Calculated properties

1. gaseous WBr6, name: tungsten hexabromide: ωB97M-V//ωB97X-D3(BJ) (remark: not checked against measurements) vertical ionization energy 10.01 eV, adiabatic ionization energy (the cation is rearranged) 8.53 eV
2. gaseous CoF(OH), name: fluoro(hydroxo)cobalt: ωB97M-V//ωB97X-D3(BJ) (remark: not checked against measurements; not a one-electron transition, so may not be a spectrum's first strong band) vertical ionization energy 10.55 eV
3. gaseous Zr(NMe2), name: (dimethylamido)zirconium: PBE0-D3(BJ)//ωB97X-D3(BJ) (remark: not checked against measurements; a ground state's spin is unsure) vertical ionization energy 5.59 eV, adiabatic ionization energy (the cation is rearranged) 5.50 eV, vertical electron affinity 0.45 eV, adiabatic electron affinity 0.56 eV
4. gaseous HfF2(OH)2, name: difluorodihydroxohafnium: PBE0-D3(BJ)//ωB97X-D3(BJ) (remark: not checked against measurements) vertical ionization energy 11.78 eV, adiabatic ionization energy 11.19 eV
5. gaseous InMe(NH2)2, name: diamido(methyl)indium: CCSD(T)//ωB97X-D3(BJ) (remark: not checked against measurements) vertical ionization energy 8.77 eV, adiabatic electron affinity 0.32 eV, anion vertical detachment energy 1.05 eV
6. gaseous GeHI2, name: diiodogermyl radical: ωB97M-V//ωB97X-D3(BJ) (remark: not checked against measurements) vertical ionization energy 8.39 eV, adiabatic ionization energy 7.63 eV, adiabatic electron affinity 3.27 eV
7. gaseous Ge(SH)3, name: tris(sulfanyl)germanium: CCSD(T)//ωB97X-D3(BJ) (remark: not checked against measurements) vertical ionization energy 7.97 eV, adiabatic ionization energy 6.98 eV, vertical electron affinity 2.10 eV, adiabatic electron affinity 2.88 eV, anion vertical detachment energy 3.62 eV
8. gaseous ZrH2, name: zirconium dihydride: PBE0-D3(BJ)//ωB97X-D3(BJ) (remark: not checked against measurements) vertical ionization energy 7.09 eV, adiabatic ionization energy 7.03 eV, vertical electron affinity 0.56 eV, adiabatic electron affinity 0.61 eV, anion vertical detachment energy 0.67 eV
9. gaseous AsH(vinyl), name: hydrido(vinyl)arsenic: PBE0-D3(BJ)//ωB97X-D3(BJ) (remark: not checked against measurements) vertical ionization energy 8.21 eV, adiabatic ionization energy 8.18 eV, vertical electron affinity 1.12 eV, adiabatic electron affinity 1.21 eV, anion vertical detachment energy 1.21 eV
10. gaseous SF6, name: sulfur hexafluoride: B2GP-PLYP-D3(BJ)//ωB97X-D3(BJ) (remark: not checked against measurements) vertical ionization energy 15.30 eV, adiabatic ionization energy (the cation is in loosely held pieces) 13.86 eV, anion vertical detachment energy 3.63 eV
11. gaseous WF4(OH), name: tetrafluoro(hydroxo)tungsten: B2GP-PLYP-D3(BJ)//ωB97X-D3(BJ) (remark: not checked against measurements) vertical ionization energy 9.10 eV, adiabatic ionization energy 8.44 eV, vertical electron affinity 1.25 eV
12. gaseous OsS2, name: osmium disulfide: ωB97M-V//ωB97X-D3(BJ) (remark: not checked against measurements; spin-contaminated) vertical ionization energy 8.83 eV
13. gaseous GaMe3(PMe3), name: trimethyl(trimethylphosphine)gallium: B2GP-PLYP-D3(BJ)//ωB97X-D3(BJ) (remark: not checked against measurements) vertical ionization energy 8.52 eV, adiabatic ionization energy 7.41 eV
14. gaseous SiEt, name: ethylsilicon: r2SCAN-D4//ωB97X-D3(BJ) (remark: not checked against measurements) vertical ionization energy 7.18 eV, adiabatic ionization energy 6.86 eV, vertical electron affinity 1.00 eV, anion vertical detachment energy 1.13 eV
15. gaseous TiCp(NH2)2, name: diamido(cyclopentadienyl)titanium: ωB97M-V//ωB97X-D3(BJ) (remark: not checked against measurements) vertical ionization energy 6.46 eV, adiabatic ionization energy 6.36 eV, adiabatic electron affinity 0.00 eV, anion vertical detachment energy 0.32 eV
16. gaseous BMe(OMe), name: methoxo(methyl)boron: r2SCAN-D4//ωB97X-D3(BJ) (remark: not checked against measurements) vertical ionization energy 7.50 eV, adiabatic ionization energy 5.86 eV, adiabatic electron affinity -0.02 eV, anion vertical detachment energy 0.21 eV